First-principles data

compound & space group & system & method & remark & result \\
\hline
titanium niobium carbide TiNbC$_{2}$ & R$\bar{3}$m & point defect $\mathrm{Mo_{Ti}}$, on 1 of 7 sublattice sites & DFT-LDA & - & density of states within about 0.4 eV of the Fermi level 0.342 states/eV per atom \\
MoSi$_{3}$C$_{4}$ & P3m1 & - & r2SCAN meta-GGA & doubtful: the average over energy may be far from the value at the Fermi level itself, and can even change the other way & density of states within about 0.4 eV of the Fermi level 0.279 states/eV per atom \\
MoH & P42/mmc & F substituting for H, 25% F & r2SCAN meta-GGA & - & density of states within about 0.4 eV of the Fermi level 0.479 states/eV per atom \\
TiNbSi4 & F222 & - & DFT (PBEsol) & - & density of states within about 0.4 eV of the Fermi level 0.269 states/eV per atom \\
Si$_{5}$C & Imm2 & neutral point defect $\mathrm{F_{i}}$, 30-atom supercell & DFT (PBEsol) & - & density of states within about 0.4 eV of the Fermi level 0.123 states/eV per atom \\
PtCu$_{2}$ intermetallic & I4/mmm & neutral point defect $\mathrm{Va_{Pt}}$, 27-atom supercell & r2SCAN meta-GGA & - & density of states within about 0.4 eV of the Fermi level 0.426 states/eV per atom \\
TiMo$_{3}$CN$_{3}$ & P3m1 & point defect $\mathrm{W_{Mo}}$ (site 1 of 3), with 16.7% tungsten & DFT (PBEsol) & - & density of states within about 0.4 eV of the Fermi level 0.493 states/eV per atom \\
GeSi4C & P3m1 & neutral Ge vacancy, 24-atom cell & r2SCAN meta-GGA & - & density of states within about 0.4 eV of the Fermi level 0.182 states/eV per atom \\
Pt$_{2}$SSe$_{3}$ & Pm & point defect $\mathrm{Sb_{Pt}}$ (next to 2 S and 4 Se), with 12.5% antimony & rev-vdW-DF2 & - & density of states within about 0.4 eV of the Fermi level 0.308 states/eV per atom \\
Ge$_{5}$C & I$\bar{4}$m2 & point defect $\mathrm{In_{C}}$, on 1 of 5 sublattice sites & DFT (PBEsol) & - & density of states within about 0.4 eV of the Fermi level 0.142 states/eV per atom \\
tantalum niobium nitride TaNb$_{4}$N$_{5}$ & Amm2 & point defect $\mathrm{F_{N}}$ (site 3 of 5), with 20% fluorine & SCAN & - & density of states within about 0.4 eV of the Fermi level 0.278 states/eV per atom \\
YHg intermetallic & Pm$\bar{3}$m & neutral point defect $\mathrm{Va_{Hg}}$, 32-atom supercell & DFT (PBEsol) & - & density of states within about 0.4 eV of the Fermi level 1.011 states/eV per atom \\
calcium gallium silicide CaGa$_{3}$Si & I4mm & - & DFT (PBE) & - & density of states within about 0.4 eV of the Fermi level 0.290 states/eV per atom \\
titanium tantalum molybdenum silicide TiTaMo$_{2}$Si$_{8}$ & C222 & point defect $\mathrm{Ga_{Si}}$ (next to 3 Mo, 5 Si, 1 Ta and 1 Ti), with 6.25% gallium & r2SCAN meta-GGA & - & density of states within about 0.4 eV of the Fermi level 0.337 states/eV per atom \\
YMgBiSb & P4/nmm & - & revPBE & doubtful & density of states within about 0.4 eV of the Fermi level 0.481 states/eV per atom \\
titanium tin selenide TiSnSe$_{4}$ & P$\bar{3}$m1 & point defect $\mathrm{Br_{Se}}$ (next to 3 Ti), on 1 of 16 sublattice sites & r2SCAN+rVV10 & - & density of states within about 0.4 eV of the Fermi level 0.236 states/eV per atom \\
Pt$_{3}$AuBi$_{2}$Sn$_{2}$ intermetallic & P3m1 & - & DFT (PBE) & - & density of states within about 0.4 eV of the Fermi level 0.475 states/eV per atom \\
Ti$_{3}$CN$_{2}$ & P$\bar{3}$m1 & - & DFT (PBEsol) & - & density of states within about 0.4 eV of the Fermi level 0.359 states/eV per atom \\
Ti$_{2}$MoNi intermetallic & Fm$\bar{3}$m & - & DFT (PBEsol) & - & density of states within about 0.4 eV of the Fermi level 0.638 states/eV per atom \\
Mo3Sb7 & Im-3m & - & r2SCAN meta-GGA & - & density of states within about 0.4 eV of the Fermi level 0.816 states/eV per atom \\
hafnium zirconium nitride HfZrN$_{2}$ & P$\bar{3}$m1 & - & DFT (PBEsol) & - & density of states within about 0.4 eV of the Fermi level 0.255 states/eV per atom \\
TaNb$_{2}$Al$_{9}$ intermetallic & Immm & neutral point defect $\mathrm{Va_{Al}}$ (site 4 of 4), 36-atom supercell & DFT (PBEsol) & - & density of states within about 0.4 eV of the Fermi level 0.315 states/eV per atom \\
D023 ZrAl3 & I4/mmm & Y substituting for Zr, 25% Y & TPSS & - & density of states within about 0.4 eV of the Fermi level 0.288 states/eV per atom \\
palladium & Fm$\bar{3}$m & - & SCAN & - & density of states within about 0.4 eV of the Fermi level 1.541 states/eV per atom \\
HfZr2TiSi4 & Pm & Mn substituting for Zr (site 1 of 2), 1 in 8 & r2SCAN meta-GGA & - & density of states within about 0.4 eV of the Fermi level 0.343 states/eV per atom; spin polarisation near the Fermi level 8.15 %; net spin moment of the cell 3.279 μB; largest spin moment on one atom 3.469 μB \\
YTh$_{3}$ intermetallic & Pm$\bar{3}$m & neutral point defect $\mathrm{Va_{Th}}$, 32-atom supercell & r2SCAN meta-GGA & - & density of states within about 0.4 eV of the Fermi level 1.502 states/eV per atom \\
hafnium zirconium titanium nitride Hf$_{2}$Zr$_{2}$TiN$_{5}$ & R$\bar{3}$m & point defect $\mathrm{Ta_{Zr}}$, with 16.7% tantalum & DFT (PBE) & - & density of states within about 0.4 eV of the Fermi level 0.349 states/eV per atom \\
CeMg2Si2-type BaPd$_{2}$As$_{2}$ & - & neutral point defect $\mathrm{As_{Pd}}$, 30-atom supercell & DFT (PBE) & - & density of states within about 0.4 eV of the Fermi level 0.398 states/eV per atom \\
Pt$_{4}$Ge$_{3}$Si$_{3}$ & P$\bar{6}$m2 & neutral point defect $\mathrm{Va_{Ge}}$ (7-fold site), 30-atom supercell & DFT (PBE) & - & density of states within about 0.4 eV of the Fermi level 0.335 states/eV per atom \\
La$_{2}$CuAl$_{7}$ intermetallic & P4mm & point defect $\mathrm{Ba_{La}}$ (next to 16 Al), with 10% barium & WC & - & density of states within about 0.4 eV of the Fermi level 0.348 states/eV per atom \\
CsHg$_{2}$ intermetallic & Fd$\bar{3}$m & - & RPBE & doubtful & density of states within about 0.4 eV of the Fermi level 0.725 states/eV per atom \\
B2 CuZn & - & point defect $\mathrm{Fe_{Cu}}$, with 25% iron & DFT (PBE) & - & density of states within about 0.4 eV of the Fermi level 0.321 states/eV per atom; spin polarisation near the Fermi level 19.16 %; net spin moment of the cell 0.855 μB; largest spin moment on one atom 1.205 μB \\